Calculated properties

crystal & case & functional & remark & thermochemical threshold energy at 0 K [eV] \\
\hline
gas-phase dissociative electron attachment e⁻ + GaMe(NMe2)2 → GaMe(NMe2) + NMe2⁻ & - & ωB97M-V//ωB97X-D3(BJ) & not checked against measurements & 2.73 \\
the gas-phase dissociative ionization e⁻ + Al(acac)3 → Al(acac)2 + acac⁺ (rearranged) + 2 e⁻ & acac: acetylacetonato & PBE0-D3(BJ)//ωB97X-D3(BJ) & not checked against measurements & 12.67 \\